DFT results

θ-CuAl2 (101)[010] symmetric tilt grain boundary with Ni replacing Cu, 1.08 solute atoms per nm² by RPBE (remark: not checked against measurements; a lower structure of the clean boundary exists) -> segregation energy from the same sort of site in bulk CuAl2 (negative if bound) at the most stable site -0.10 eV